- MoWC (space group I41md): DFT (r2SCAN) (remark: without LO-TO splitting) highest zone-center phonon 727 cm⁻¹
- GaAl2P2As (space group I-4m2): DFT (PBEsol) (remark: without LO-TO splitting) highest zone-center phonon 438 cm⁻¹
- MgZn2O3 (space group I-4m2): DFT (PBEsol) (remark: without LO-TO splitting) highest zone-center phonon 579 cm⁻¹
- ZnSiN2 (space group R3m): DFT (PBEsol) (remark: without LO-TO splitting) highest zone-center phonon 1005 cm⁻¹
- AuInSb (space group P4/nmm): SevenNet-0 (machine-learned potential) (remark: without LO-TO splitting) highest zone-center phonon 109 cm⁻¹
- Al5TaTi2 (space group P4/mmm): PET-OMAD-S (machine-learned potential) (remark: without LO-TO splitting) highest zone-center phonon 329 cm⁻¹
- NbTaSi2 (space group P-6m2): PET-MAD-S 1.6 (machine-learned potential) (remark: without LO-TO splitting) highest zone-center phonon 464 cm⁻¹
- rock salt TiC, +1.6% equibiaxial strain in (110): MEAM (force field) (remark: without LO-TO splitting) highest zone-center phonon 708 cm⁻¹